DFT results

1. TaW3Mo4 [P2/m]: r²SCAN mean nearest-neighbour (NN) distance of tungsten for a coordination number of 8 2.745 Å
2. V12MoW [P-1]: r²SCAN mean nearest-neighbour (NN) distance of tungsten for a coordination number of 8 2.607 Å